Within MS-B86bl, ordered InAs₀.₇₅Sb₀.₂₅ in R3m is found to have a formation energy from the elements of -0.2 eV atom⁻¹.
Within PBEsol+DMFT, L21 GaFe₂Ti is found to have a maximum long-time d-shell magnetic moment in the paramagnetic phase of 0.611 μB, a largest instantaneous d-shell moment m_inst of 1.856 μB and a quasiparticle mass enhancement 1/Z of 1.731.
Within HSE12s, InCuTi₂ in P4/mmm is found to have a net spin moment of 0.7 μ_B/atom.
Sn₆Se₂Te₃S in C2 was studied in r2SCAN+SOC (remark: doubtful: the cell and its end members may not have kept one structure), where its excess enthalpy over a mechanical mixture of Immm Sn₃SeTe₂ and Immm Sn₃SeS₂ equals 3.790 meV per atom.
AuSb in P6₃/mmc was studied in PET-OMat-S (machine-learned potential), where its formation energy from the elements equals 0.0 eV atom⁻¹.
BaNa₂SiSe₄ in I4̄2m was studied in mBEEF, where its calculated min. direct gap equals 3.045 eV.
InPd₃ in Pm3̄m (+1.6% uniaxial strain along [110], other dimensions held) was studied in r²SCAN (remark: without LO-TO splitting), where its ω_max(Γ) equals 189 cm^-1.
Within r²SCAN, Ti₂NbC₂N in Amm2 (remark: without LO-TO splitting) is found to have an ω_max(Γ) of 612 cm^-1.
Within PBEsol, Mg2PbSiSb4 in I-4 (+0.8% biaxial strain in the (001) plane) (remark: without LO-TO splitting) is found to have an ω_max(Γ) of 325 cm^-1.
ordered PbS₀.₆Te₀.₄ in I4̄m2 was studied in HSE06, where its calculated band gap equals 0.8 eV.
GaAlIn₄P₄Sb₂ in P1 was studied in r²SCAN, where its formation energy from the elements equals -0.3 eV atom⁻¹.
Within PBEsol, Ga₃Ti₂Hf in P3̄m1 is found to have a min. optical phonon freq. at Γ (imag. as negative) of 93.96 cm^-1.
L10 PdAu was studied in PBEsol, where its calculated band gap equals 0.0 eV.
Within r2SCAN+D3(BJ), LaPtI in P-3m1 (+0.75% biaxial strain in the (0001) plane) is found to have a min. optical phonon freq. at Γ (imag. as negative) of 42.76 cm^-1.
Within mBEEF, As₃PTe₆ in Cm (remark: doubtful) is found to have an electron effective mass m* of 0.19 m_0.
Rh₂BaAsP in I4mm was studied in PET-OMAD-S (machine-learned potential), where its VRH shear modulus G equals 42.20 GPa, its polycrystalline Young's modulus (Hill) equals 108.2 GPa, its c11 equals 155.1 GPa, its c12 equals 72.29 GPa, its c13 equals 51.64 GPa and its c33 equals 105.4 GPa.
Within HISS, MnAgCuSiTe₄ in I4̄ is found to have a calculated band gap of 1.7 eV.
magnesium selenide (MgSe) in Pmmn was studied in PET-OMat-S (machine-learned potential), where its isotropic average of the lattice thermal conductivity tensor at 300 K equals 5.267 W/(m K) and its Tr(κ_L)/3 at 300 K with zero isotopic mass variance equals 5.461 W/(m K).
Sr2YLaIr in P4/mmm was studied in r²SCAN, where its D_calc equals 5.070 g/cc, its average nearest-neighbor distance ⟨d_NN⟩ equals 3.099 Å, its lattice parameter a equals 5.964 Å, its c lattice constant equals 5.481 Å and its average Y-site bond length (12 nearest neighbors) equals 4.106 Å.
Within PBEsol, Pd₂V in Cmcm is found to have a D_calc of 10.45 g/cc, an average nearest-neighbor distance ⟨d_NN⟩ of 2.640 Å, a lattice parameter a of 8.173 Å, a lattice constant b of 4.643 Å, a c lattice constant of 4.416 Å and an average Pd-site bond length (12 nearest neighbors) of 2.706 Å.
SrBa₂O₃ in Immm (+1.5% uniaxial strain along [010]) was studied in r²SCAN, where its lattice parameter a equals 3.800 Å, its lattice constant b equals 5.499 Å, its c lattice constant equals 11.51 Å, its D_calc equals 5.665 g/cc, its average nearest-neighbor distance ⟨d_NN⟩ equals 2.647 Å and its distance from barium to the closest atom in its first coordination shell equals 2.692 Å.
Hf3ZrSe5Te3 in P3m1 was studied in rVV10, where its min. optical phonon freq. at Γ (imag. as negative) equals 14.54 cm^-1.
Within r²SCAN, NbTaSr₂O₇ in Cm (-4.5% biaxial strain in the (001) plane, other dimensions held) is found to have a calculated min. direct gap of 4.853 eV.
Within PET-OMat-S+D3(BJ) (machine-learned potential), InGaTe2 in P3m1 (-1.2% biaxial strain in the (0001) plane) is found to have a strain energy of 2.133 meV per atom and a half-trace of the in-plane stress tensor (compression negative) of -0.899 GPa.
CaMgO₂ in Pmmn was studied in PBEsol, where its volume per atom equals 12 Å³/atom.
TiSiC₂ in R3m was studied in PET-OMat-S (machine-learned potential), where its c44 equals 30.05 GPa and its Poisson's ratio (Hill) equals 0.329.
Measurements on FePt (L1_0, P4/mmm) find a saturation moment per atom of 1.7 μB (approximate value, magnetometry). FePt in P4/nmm was studied in MS-PBEl (remark: doubtful: it relaxed to a cell whose proportions differ from the given one's by over 8%), where its net spin moment equals 1.7 μ_B/atom.
ordered Sc₂In₀.₅Al₀.₅ in P6̄m2 was studied in PBEsol, where its average DOS within approximately ±0.2 eV of the Fermi level equals 1.364 states/eV per atom, its VRH shear modulus G equals 44.75 GPa, its polycrystalline Young's modulus (Hill) equals 111.6 GPa, its c11 equals 137.6 GPa, its c12 equals 64.28 GPa and its c13 equals 30.30 GPa.
Within PBEsol, MgK₂H₃F in Immm (+2% biaxial strain in the (001) plane) is found to have a strain energy of 2.540 meV per atom and a half-trace of the in-plane stress tensor (compression negative) of 1.272 GPa.
Within r²SCAN, BiAgFr₂Br₂Cl₄ in I4/mmm is found to have a D_calc of 5.250 g/cc, an average nearest-neighbor distance ⟨d_NN⟩ of 2.963 Å, a lattice parameter a of 7.719 Å, a c lattice constant of 11.30 Å, an average distance d_avg from Cl to the 2 nearest atoms of 2.729 Å and an average distance d_avg from Br to the 2 nearest atoms of 2.825 Å.
Within SOGGA11, Be₄K₄AsP₃ in Imm2 is found to have a harmonic average of the effective mass of holes over crystal directions of 0.392 m_0.
Pb₃Sn₂Se₆ in C2 was studied in HSE06, where its formation energy from the elements equals -0.5 eV atom⁻¹.